DFT results

When TaW2MoN4 (11-20) in P-6m2 (thickness t = 4.3 Å) is calculated with AM05 (remark: doubtful: it includes the strain energy of another functional's geometry), the E_surf is 2.95 J m-2.
When CaPt2GaSi (100) in P4/nmm (thickness t = 4.1 Å) is calculated with rev-vdW-DF2 (remark: doubtful: it includes the strain energy of another functional's geometry), the E_surf is 1.23 J m-2.
When NiCuSn2 (10-10) in P-3m1 (thickness t = 13.9 Å) is calculated with MACE-MPA-0 (machine-learned potential), the E_surf is 0.80 J m-2.
When PdPtGe (11-20) in P3m1 (thickness t = 8.1 Å) is calculated with DFT (PBEsol), the E_surf is 1.57 J m-2.
We ran DFT (r2SCAN) on the (001) surface of Mg6Ga5Al in Immm (6.4 Å film) and found that its E_surf is 0.71 J m-2.
When Pd8AuIn2 (001) in C2/m (thickness t = 12.1 Å) is calculated with vdW-DF-cx (remark: doubtful: it includes the strain energy of another functional's geometry), the E_surf is 1.80 J m-2.
When Ru5Ni (10-10) in R32 (thickness t = 4.0 Å) is calculated with hybrid DFT (HSE06) (remark: doubtful: it includes the strain energy of another functional's geometry), the E_surf is 3.13 J m-2.
We ran DFT (r2SCAN) on NpSi (001) in Cmcm (thickness t = 13.6 Å) and found that its E_surf is 1.43 J m-2.